Computed values

Calculations on the gas-phase ion-pair formation e⁻ + GeH3(OiPr) → GeH3⁻ + OiPr⁺ (rearranged) + e⁻ with B2GP-PLYP-D3(BJ)//ωB97X-D3(BJ) (remark: not checked against measurements) yield a thermodynamic threshold energy at 0 K of 7.89 eV. With r²SCAN, we obtain for hcp-Ru symmetric tilt GB, GB plane (505̄2), tilt axis [12̄10] (remark: not checked against measurements) an ideal work of separation of 4.96 J/m². Calculations on a vacant C site in 4H-SiC (4H polytype, charge +1, spin 1/2, on the quasi-cubic site of C, about Cs symmetry, nucleus: Si with 3 C at 1.86 to 1.90 Å, 3.24 Å from the atom with the most spin, mean of 2 alike) with PBEsol on HSE06 geometries yield a N↑ − N↓ in the atom's Voronoi cell of 0.133 electrons. With harmonic transition-state theory on optB88-vdW//rev-vdW-DF2, we obtain for the reaction SiH3OH* → SiH2OH* + H* on Mo(110) (remark: the same calculation in rev-vdW-DF2 missed its lab check on barriers; it probably has a faster way to split) a log10(kf/s⁻¹) at 200 °C of 11.2, a log10(kf/s⁻¹) at 300 °C of 11.4, a log10(kf/s⁻¹) at 400 °C of 11.5, a log10(k_rev/s⁻¹) at 300 °C, per site at unit coverages of 8.1 and a log10 of the reactive sticking probability at 300 °C of 0.0. With r²SCAN, we obtain for an O atom (bonded to 4 In at 2.11 to 2.30 Å) (the higher in coupling of 2 such) in amorphous In-Ga-Zn oxide (In:Ga:Zn = 10:1:1) (defect-free, quenched sample 3) (remark: such values missed their lab check; a learned potential made the glass) a nuclear quadrupole coupling constant C_Q of ¹⁷O of 2.23 MHz and an electric field gradient asymmetry parameter of 0.85. Calculations on tetraisopropoxohafnium adsorbed on amorphous SiO₂ film surface with an areal OH density of 4.1/nm² (1.45 nm² cell) with r2SCAN+rVV10 (remark: one patch of a glass that a learned potential made; the slab has a lower form) yield a shortest distance from the molecule's Hf to the surface's O of 2.40 angstrom, a shortest distance from the molecule's O to the surface's H of 1.46 angstrom, a largest relative Hf–O bond length change (elongation) in the adsorbed molecule of 5 % and a total Bader charge of the adsorbed molecule of 0.12 e. With r²SCAN, we obtain for Bi at the fcc Al Σ9 (221)[11̄0] symmetric tilt GB (substituting for Al 0.6 Å from the boundary plane, one solute atom per 0.96 nm²) (remark: this method missed its lab check) a solute segregation energy, referenced to a substitutional site in bulk Al (negative values favour segregation) of -0.75 eV. With r2SCAN+rVV10, we obtain for a shorted capacitor of polar (Pca21) HfO2 (001) between C-ended TaC(111) electrodes (8 cation planes thick, rock-salt TaC strained to fit the film, single domain, polarization counted from cubic fluorite, planes counted from the interface that the polarization points away from) (remark: not checked against measurements; an electrode reconstructed; an interface reacted) a mean Bader charge per cation in cation plane 1 of 2.56 e, a mean Bader charge per cation in cation plane 2 of 2.65 e, a mean Bader charge per cation in cation plane 3 of 2.65 e, a mean Bader charge per cation in cation plane 4 of 2.65 e, a mean Bader charge per cation in cation plane 5 of 2.66 e and a mean Bader charge per cation in cation plane 6 of 2.65 e. With PBE0-D3(BJ)//ωB97X-D3(BJ), we obtain for dissociative electron capture by SnF(NH₂)₃ in the gas phase giving SnF(NH₂)₂ + NH₂⁻ (remark: not checked against measurements) a thermodynamic threshold energy at 0 K of 2.41 eV. Calculations on the reaction Si-C + NH3 → Si-NH2 + H-C of one molecule with one Si-C bond in hydrogenated amorphous SiC with 42 atomic percent hydrogen (simulated as Si₄₀C₄₄H₆₀) (mean over 3 typical bonds) with PBE0-D3(BJ) on r2SCAN+rVV10 geometries (remark: the same calculation in r2SCAN+rVV10 missed its lab check on reaction energies; the glass is a bond-switching model) yield a ΔE_rxn (vs. free molecule + empty glass, negative = favourable) of 1.80 eV. Calculations on the gas-phase reaction TiMeCl3 → TiCl3 + Me with a collision-limit estimate on PBE0-D3(BJ) (remark: not checked against measurements) yield a maximum possible log10 k∞ at 200 °C, k∞ in s⁻¹ of -5.5, a maximum possible log10 k∞ at 300 °C, k∞ in s⁻¹ of -1.4 and a maximum possible log10 k∞ at 400 °C, k∞ in s⁻¹ of 1.4. With r2SCAN+rVV10//rev-vdW-DF2, we obtain for TiSi₂(s) formation via TiCl₄(g) + 8 SiH₃Cl(g) → TiSi₂(s) + 6 SiCl₂(g) + 12 H₂(g) (remark: this method missed its lab check, putting depositions too far uphill) a reaction energy from total electronic energies of 9.85 eV, a reaction free energy ΔG(T = 200 °C, pi = 1 bar for each gas) of 3.96 eV, a reaction free energy ΔG(T = 300 °C, pi = 1 bar for each gas) of 2.88 eV and a reaction free energy ΔG(T = 400 °C, pi = 1 bar for each gas) of 1.78 eV. With harmonic transition-state theory on r2SCAN+rVV10//rev-vdW-DF2, we obtain for splitting of chemisorbed MoI₄ into adsorbed MoI₃ and an iodine adatom on Si-terminated Mo₃Si(110) (remark: the same calculation in rev-vdW-DF2 missed its lab check on barriers; it probably has a faster way to split) a log10(kf/s⁻¹) at 200 °C of 9.7, a log10(kf/s⁻¹) at 300 °C of 10.2, a log10(kf/s⁻¹) at 400 °C of 10.6, a log10(k_rev/s⁻¹) at 300 °C, per site at unit coverages of 1.9 and a log10 of the reactive sticking probability at 300 °C of 0.0. Calculations on the reaction NH2* + aniline → NHPh* + NH3 (surface group's replacement) on GaN(10-10), with one NH2 on each top Ga and one H on each top N (0.99 nm² cell) with r2SCAN+rVV10 (remark: not checked against measurements) yield a ΔE_ads before reaction (negative if bound) of -0.73 eV, an E_rxn (separated products vs. separated reactants) of -0.20 eV, an energy of the separated products relative to the separated reactants, at the best site found of -0.32 eV, an energy of reaction from isolated reactants to adsorbed products, before any product desorbs of -0.71 eV and a product desorption energy of 0.51 eV. Calculations on gaseous GaO2 (name: gallium dioxide) with B2GP-PLYP-D3(BJ)//ωB97X-D3(BJ) (remark: not checked against measurements; a ground state's spin is unsure) yield an adiabatic IP of 10.50 eV. With ωB97M-V/SMD//B3LYP-D4 with no outer waters, we obtain for [BOF(OH)₂]²⁻ in aqueous solution (tetrahedral, singlet) a B-F bond order (Wiberg) of 0.54, a B–oxo bond order (Wiberg) of 1.17 and a WBI(B–OH) of 0.71.